At the DFT-LDA level, Cu3Au-type TaIr₃ shows an average DOS within approximately ±0.2 eV of the Fermi level of 0.359 states/eV per atom and a mean magnitude of the group velocity on the Fermi surface of 6.269 10⁵ m/s. At the rVV10 level, cubic Hf₂Ru₆B (Fm3̄m) (cell parameters taken from Nb₂Ru₆B) shows an average DOS within approximately ±0.2 eV of the Fermi level of 1.221 states/eV per atom. At the v2-sregTM level, tetragonal MgMoCu₂ (P4/mmm) shows an average DOS within approximately ±0.2 eV of the Fermi level of 0.465 states/eV per atom and a mean magnitude of the group velocity on the Fermi surface of 5.400 10⁵ m/s. According to DFT (r2SCAN), monoclinic Si₃C₂ (Cm) has an average DOS within approximately ±0.2 eV of the Fermi level of 0.133 states/eV per atom. At the OFR2 level, tetragonal AgNiP (P4/nmm) shows an average DOS within approximately ±0.2 eV of the Fermi level of 0.713 states/eV per atom. According to AM05, NbZn (P21/m) has an average DOS within approximately ±0.2 eV of the Fermi level of 0.648 states/eV per atom. According to DFT (PBEsol), MgScPt (Cmcm) (-4.5% biaxial strain in the (001) plane) has an average DOS within approximately ±0.2 eV of the Fermi level of 0.630 states/eV per atom, a strain energy of 43.41 meV/atom and an average of the two in-plane principal stresses (tension taken as positive) of -8.586 GPa. According to N12, A15 Mo₃Sn (Pm3̄n) has an average DOS within approximately ±0.2 eV of the Fermi level of 0.609 states/eV per atom. According to DFT (r2SCAN), tetragonal FeRh₄Ge₃ (P4/mmm) (cell parameters taken from FeCo₄Ge₃) has an average DOS within approximately ±0.2 eV of the Fermi level of 0.703 states/eV per atom, a degree of spin polarisation around E_F of -24.60 % and a maximum spin magnetic moment on a single atom of 3.150 μB. According to DFT (r2SCAN), hexagonal ZrO (P-62m) (+1.6% uniaxial strain along [1-100]) has an average DOS within approximately ±0.2 eV of the Fermi level of 0.035 states/eV per atom, a strain energy of 3.032 meV/atom and a longitudinal stress in uniaxial tension (+) or compression (−) of 4.714 GPa. According to SCAN+rVV10, HfMo (Fd-3m) has an average DOS within approximately ±0.2 eV of the Fermi level of 1.078 states/eV per atom and a mean magnitude of the group velocity on the Fermi surface of 5.565 10⁵ m/s. At the DFT (r2SCAN) level, monoclinic ZnSn₂ (C2/m) shows an average DOS within approximately ±0.2 eV of the Fermi level of 0.456 states/eV per atom, a mean magnitude of the group velocity on the Fermi surface of 11.92 10⁵ m/s, a Drude plasma energy ħω_p averaged over directions of 10.08 eV and a ⟨ρλ⟩ (orientational average) of 7.230 10⁻¹⁶ Ω m². According to DFT-LDA, La2AsTe (P4/mmm) has an average DOS within approximately ±0.2 eV of the Fermi level of 0.348 states/eV per atom and a mean magnitude of the group velocity on the Fermi surface of 7.634 10⁵ m/s. At the r²SCAN+rVV10 level, SrCo2Ge2 (I4/mmm) shows an average DOS within approximately ±0.2 eV of the Fermi level of 0.360 states/eV per atom. According to DFT (PBEsol), triclinic Rb₃ZnF₆ (P1̄) (cell parameters taken from K₃ZnF₆) has an average DOS within approximately ±0.2 eV of the Fermi level of 0.771 states/eV per atom. At the HSE06+D3(BJ) level, hexagonal AuGaSSe (P6₃mc) (cell parameters taken from InGaSSe) shows an average DOS within approximately ±0.2 eV of the Fermi level of 0.493 states/eV per atom.